Simulation summary

Compound & Case & Theory & Remark & net Ir loading per cycle at T = 200 °C [atoms/nm²] \\
\hline
thermal ALD of Ir on Ir(111) from Ir(acac)(CO)2, then chd & doses: 10 Pa for 2 s then 100 Pa for 10 s, with 5 s purges, acac: acetylacetonate, chd: 1,3-cyclohexadiene & a mean-field microkinetic model on r2SCAN+rVV10//rev-vdW-DF2 (worse than guessing on published processes) & this model missed its lab check; the model has no sink for the precursor's carbon, so any that stays limits growth; no growth of Ir; that may be false, as this functional puts deposition too far uphill & 0.0058 \\